Computed values

With hybrid DFT (HSE06), we obtain for a Si dangling bond with N_3 back-bonding and an added H, near the Si3N4/GaN interface on the polar faces (1.0 Å inside the a-Si3N4 layer, measured from interface 2 with the N-face (000-1) of GaN) (remark: one site in one model; a lower structure may be missing; a form with H as a separate proton is probably lower; not checked against measurements) an E_bind(H) referenced to H interstitial 1.8 Å deep in a-Si3N4, EF = EV of GaN, positive for binding of -4.92 eV and a H binding energy (positive if bound) relative to interstitial H 1.8 Å into amorphous Si3N4, Fermi level at mid-gap of GaN of -1.71 eV.